Calculated properties

With DFT-HSE06, we obtain for InGaO₂ in R3̄m a mean density of states in a window of roughly ±0.4 eV centred on EF of 0.032 states/eV per atom.

With DFT-r2SCAN, we obtain for RbIr₂As₂ in I4/mmm a mean density of states in a window of roughly ±0.4 eV centred on EF of 0.275 states/eV per atom.

With DFT-PBEsol, we obtain for Ca₂Mg₃InZn₄ in C222 a mean density of states in a window of roughly ±0.4 eV centred on EF of 0.509 states/eV per atom and a maximum phonon frequency at Γ (simulation cell) of 279.3 cm⁻¹.

With DFT (LDA), we obtain for Ir₂CrGaO₈ in Immm a mean density of states in a window of roughly ±0.4 eV centred on EF of 0.412 states/eV per atom, a spin polarization around the Fermi energy of 10.43 % and a maximum atom-resolved spin moment of 1.840 μ_B.

Calculations on Hf2Zr4B3C in C2 with DFT-r2SCAN yield a mean density of states in a window of roughly ±0.4 eV centred on EF of 0.533 states/eV per atom, a maximum phonon frequency at Γ (simulation cell) of 586.4 cm⁻¹ and a HfZr₂C₂–HfZr₂B₂ mixing energy (Immm endmembers as reference) of -2.295 meV/atom.

With DFT-HSE06, we obtain for LiZn₂GaAl in F222 a mean density of states in a window of roughly ±0.4 eV centred on EF of 0.304 states/eV per atom and a maximum phonon frequency at Γ (simulation cell) of 303.5 cm⁻¹.

With r2SCAN+SOC, we obtain for Ca₃MgCu₂ in P4/mmm a mean density of states in a window of roughly ±0.4 eV centred on EF of 0.698 states/eV per atom.

With DFT-r2SCAN, we obtain for V3Zn6Al2Ga in C2/m (at 8 GPa) a mean density of states in a window of roughly ±0.4 eV centred on EF of 0.311 states/eV per atom.

Calculations on Y6Ag3AuIn2 in I4mm with HSEsol yield a mean density of states in a window of roughly ±0.4 eV centred on EF of 0.514 states/eV per atom and an Y₃Ag₂In–Y₃Au₂In mixing energy (P4/mmm endmembers as reference) of -3.273 meV/atom.

With DFT-r2SCAN, we obtain for Fe₂AlGaGe₂ in P4mm a mean density of states in a window of roughly ±0.4 eV centred on EF of 0.522 states/eV per atom, a maximum phonon frequency at Γ (simulation cell) of 363.7 cm⁻¹ and a FeAlGe–FeGaGe mixing energy (P4/nmm endmembers as reference) of -1.124 meV/atom.

Calculations on MgY₃Ga₂ in P4/mmm with DFT-r2SCAN yield a mean density of states in a window of roughly ±0.4 eV centred on EF of 0.595 states/eV per atom.

Calculations on W₃Nb₂MoRu₃Ni₃ in P1̄ with DFT-PBEsol (remark: doubtful: the average over energy may be far from the value at the Fermi level itself, and can even change the other way) yield a mean density of states in a window of roughly ±0.4 eV centred on EF of 0.690 states/eV per atom.

Calculations on HfTiGa₂Sb₂ in Imma with WC yield a mean density of states in a window of roughly ±0.4 eV centred on EF of 0.745 states/eV per atom.

With rev-vdW-DF2, we obtain for La₂Y₂PSbBi₂ in P2/m a mean density of states in a window of roughly ±0.4 eV centred on EF of 0.224 states/eV per atom.

With rev-vdW-DF2, we obtain for Sc₆TeS₁₂ in R3̄ a mean density of states in a window of roughly ±0.4 eV centred on EF of 0.185 states/eV per atom.

Calculations on TaWNb₂S₈ in P3m1 with r2SCAN+D3(BJ) yield a mean density of states in a window of roughly ±0.4 eV centred on EF of 0.506 states/eV per atom.